| Formula | Method | Remark | Thermochemical threshold energy at 0 K [eV] |
|---|---|---|---|
| gas-phase electron-impact dissociative ionization e + IrO2F → IrO2⁺ + F + 2e | B2GP-PLYP-D3(BJ)//ωB97X-D3(BJ) | not checked against measurements | 14.34 |